r2SCAN predicts that Tl3Sr2BiO8 (R3m) has an average volume per atom of 17.1 Å^3/atom. HSE06 gives HfZr2Ni4Bi2Sb2 (No. 121) a calculated minimum direct band gap of 1.24 eV, a calculated electronic band gap Eg with SOC included of 0.68 eV and a calculated smallest same-k valence-to-conduction gap with SOC of 1.07 eV. r2SCAN predicts that Sr2ZnSbO6 (No. 14) has an E_form of -2.17 eV per atom. r2SCAN predicts that Ca2CuZn (Amm2) has a C_abs/V of a small sphere in water (400–700 nm) of 41 μm²/μm³ and a C_abs/V of a small sphere in water (700–1350 nm) of 4.5 μm²/μm³.